Task: estimate the r²SCAN result for Mn2Co3Ge (Cmmm, orthorhombic).
Answer: theoretical density 8.55 g/cm³, decomposition energy (negative if stable) 59 meV/atom, crystal binding energy relative to isolated atoms 4.27 eV/atom and density of states at the Fermi level 0.52 per eV per atom

Q: What does r²SCAN give for SrZr2CN2 (R-3m)?
A: The theoretical density is 6.13 g/cm³, the decomposition energy (negative if stable) is 32 meV/atom, the crystal binding energy relative to isolated atoms is 6.41 eV/atom and the density of states at the Fermi level is 0.09 per eV per atom.

Task: estimate the r²SCAN result for MgGaAlTe4 (I-4, tetragonal).
Answer: theoretical density 4.56 g/cm³ and crystal binding energy relative to isolated atoms 3.12 eV/atom

Q: What does r²SCAN give for Ca2NiAu (Amm2, orthorhombic)?
A: The theoretical density is 5.93 g/cm³, the decomposition energy (negative if stable) is 74 meV/atom, the crystal binding energy relative to isolated atoms is 3.50 eV/atom and the density of states at the Fermi level is 0.39 per eV per atom.

Q: What does r²SCAN+rVV10 give for CuIrTe2 (R-3m)?
A: The theoretical density is 10.03 g/cm³, the decomposition energy (negative if stable) is 123 meV/atom, the crystal binding energy relative to isolated atoms is 4.32 eV/atom and the density of states at the Fermi level is 0.18 per eV per atom.

Q: What does r²SCAN+rVV10 give for Ni2Mn2Th5N9 (I4/mmm, tetragonal)?
A: The theoretical density is 10.11 g/cm³, the decomposition energy (negative if stable) is 192 meV/atom, the crystal binding energy relative to isolated atoms is 6.36 eV/atom and the density of states at the Fermi level is 0.21 per eV per atom.

Experimentally, Cu2CdSiS4 (low-temperature, orthorhombic, Pmn21) has a density of 4.2621 g/cm³ (X-ray density).
Q: What does r²SCAN+rVV10 give for Cu2CdSiS4 (C2/m, monoclinic)?
A: The theoretical density is 4.18 g/cm³, the decomposition energy (negative if stable) is 99 meV/atom and the crystal binding energy relative to isolated atoms is 3.88 eV/atom.

Q: What does r²SCAN give for Y7PuB16 (P6/mmm, hexagonal)?
A: The theoretical density is 5.91 g/cm³, the decomposition energy (negative if stable) is 31 meV/atom, the crystal binding energy relative to isolated atoms is 6.06 eV/atom and the density of states at the Fermi level is 0.32 per eV per atom.

Task: estimate the r²SCAN result for SnIrBr5 (P212121) (no spin).
Answer: theoretical density 4.59 g/cm³ and crystal binding energy relative to isolated atoms 3.04 eV/atom

Q: What does r²SCAN+rVV10 give for Rb2MgSiS4 (I-42m)?
A: The theoretical density is 2.94 g/cm³, the decomposition energy (negative if stable) is 49 meV/atom and the crystal binding energy relative to isolated atoms is 3.93 eV/atom.

Q: What does r²SCAN give for ThNi2 (Cmmm, orthorhombic) (NM calculation)?
A: The theoretical density is 10.68 g/cm³, the crystal binding energy relative to isolated atoms is 5.45 eV/atom and the density of states at the Fermi level is 1.036 per eV per atom.

Q: What does r²SCAN+rVV10 give for BaY2Te4 (Pnma, orthorhombic)?
A: The theoretical density is 5.54 g/cm³, the decomposition energy (negative if stable) is -42 meV/atom and the crystal binding energy relative to isolated atoms is 4.84 eV/atom.

Task: estimate the r²SCAN result for Ti3TaRu3Cu2 (I4mm, tetragonal).
Answer: theoretical density 9.73 g/cm³, decomposition energy (negative if stable) 67 meV/atom and density of states at the Fermi level 0.38 per eV per atom

Q: What does r²SCAN give for Li7Nb9O18 (Cm) (no spin)?
A: The theoretical density is 5.55 g/cm³, the crystal binding energy relative to isolated atoms is 6.12 eV/atom and the density of states at the Fermi level is 0.123 per eV per atom.

Task: estimate the r²SCAN+rVV10 result for BaAl2As2 (P63/mmc, hexagonal).
Answer: theoretical density 4.33 g/cm³, decomposition energy (negative if stable) 92 meV/atom and crystal binding energy relative to isolated atoms 3.96 eV/atom

Q: What does r²SCAN give for cubic Laves phase ThMg2?
A: The theoretical density is 5.95 g/cm³, the decomposition energy (negative if stable) is 4 meV/atom, the crystal binding energy relative to isolated atoms is 3.12 eV/atom and the density of states at the Fermi level is 0.84 per eV per atom.

Q: What does r²SCAN give for CsRbHf4Zr4N10 (P-3m1, trigonal)?
A: The theoretical density is 6.53 g/cm³, the decomposition energy (negative if stable) is 22 meV/atom, the crystal binding energy relative to isolated atoms is 6.56 eV/atom and the density of states at the Fermi level is 0.18 per eV per atom.

Q: What does r²SCAN give for Ca3AgSi3 (Imm2, orthorhombic)?
A: The theoretical density is 3.15 g/cm³, the decomposition energy (negative if stable) is 54 meV/atom, the crystal binding energy relative to isolated atoms is 3.79 eV/atom and the density of states at the Fermi level is 0.19 per eV per atom.

Experiment gives Ta2O5 (phase not stated) a density of 8.02 g/cm³ and a cohesive energy of 7.16 eV per atom (atomization enthalpy at 298 K, from measured heats, thermochemical cycle).
Task: estimate the r²SCAN result for Ta2O5 (C2221, orthorhombic).
Answer: theoretical density 8.57 g/cm³, decomposition energy (negative if stable) -109 meV/atom and crystal binding energy relative to isolated atoms 7.39 eV/atom

Task: estimate the PBEsol result for La2MgTiO6 (P21/c, monoclinic).
Answer: theoretical density 6.15 g/cm³ and decomposition energy (negative if stable) -23 meV/atom

When As2Te3 (C2/m) is measured, the cohesive energy is 2.64 eV per atom (heats of formation). When As2Te3 (monoclinic, C2/m) is measured, the density is 6 g/cm³ (single crystal, 293 K).
Q: What does r²SCAN+rVV10 give for As2Te3 (Pnma, orthorhombic)?
A: The theoretical density is 5.83 g/cm³, the decomposition energy (negative if stable) is 19 meV/atom and the crystal binding energy relative to isolated atoms is 2.71 eV/atom.

Q: What does r²SCAN give for NaGdOs3Si3 (P4/nmm, tetragonal)?
A: The theoretical density is 9.73 g/cm³, the decomposition energy (negative if stable) is 23 meV/atom, the crystal binding energy relative to isolated atoms is 5.98 eV/atom and the density of states at the Fermi level is 0.29 per eV per atom.

Q: What does r²SCAN give for Ca4Nb2O9 (P-3c1, trigonal)?
A: The theoretical density is 4.04 g/cm³, the decomposition energy (negative if stable) is 11 meV/atom and the crystal binding energy relative to isolated atoms is 6.35 eV/atom.

Task: estimate the r²SCAN result for Ba2YO3F (P4/nmm, tetragonal).
Answer: theoretical density 5.49 g/cm³, decomposition energy (negative if stable) 7 meV/atom and crystal binding energy relative to isolated atoms 5.98 eV/atom

Q: What does r²SCAN give for RhSn4 (I41/acd, tetragonal)?
A: The theoretical density is 8.26 g/cm³, the decomposition energy (negative if stable) is 39 meV/atom, the crystal binding energy relative to isolated atoms is 3.90 eV/atom and the density of states at the Fermi level is 0.35 per eV per atom.

Task: estimate the r²SCAN result for Be2Ge2AsP3 (C2, monoclinic).
Answer: theoretical density 3.81 g/cm³, decomposition energy (negative if stable) 4 meV/atom and crystal binding energy relative to isolated atoms 3.86 eV/atom

Task: estimate the r²SCAN result for Ni3In2Sn (P6/mmm, hexagonal).
Answer: theoretical density 8.55 g/cm³, decomposition energy (negative if stable) 21 meV/atom, crystal binding energy relative to isolated atoms 3.89 eV/atom and density of states at the Fermi level 0.59 per eV per atom

Task: estimate the r²SCAN result for GaHfV2N2 (P63/mmc).
Answer: theoretical density 8.60 g/cm³, crystal binding energy relative to isolated atoms 5.87 eV/atom and density of states at the Fermi level 0.257 per eV per atom

Q: What does r²SCAN give for Pd3Cu2 (P4/mmm, tetragonal)?
A: The theoretical density is 10.90 g/cm³, the decomposition energy (negative if stable) is 12 meV/atom, the crystal binding energy relative to isolated atoms is 4.10 eV/atom and the density of states at the Fermi level is 0.87 per eV per atom.

Q: What does r²SCAN+rVV10 give for In7As5Te3 (Cm, monoclinic)?
A: The theoretical density is 5.67 g/cm³, the decomposition energy (negative if stable) is 7 meV/atom and the crystal binding energy relative to isolated atoms is 3.13 eV/atom.

Task: estimate the r²SCAN result for Al4CO4 (Cmc21, orthorhombic).
Answer: theoretical density 2.74 g/cm³, decomposition energy (negative if stable) 37 meV/atom and crystal binding energy relative to isolated atoms 6.18 eV/atom

Measurements on BaAl2O4 (P63) find a density of 3.99 g/cm³.
Task: estimate the r²SCAN result for BaAl2O4 (P6322, hexagonal).
Answer: theoretical density 4.07 g/cm³, decomposition energy (negative if stable) -20 meV/atom and crystal binding energy relative to isolated atoms 6.26 eV/atom